amine-functionalized monoclinic HfO<sub>2</sub>(001) bearing 3.8 bridging NH<sub>2</sub> and 3.8 bridging OH groups per square nanometer, bis(ethylcyclopentadienyl)ruthenium adsorbed, simulation cell cross-section 1.06 nm² / HSE06-D3(BJ)//r2SCAN+rVV10 (remark: not checked against measurements; crowded by its periodic images; the slab has a lower form) / adsorption energy of the intact molecule, negative when bound: -1.20 eV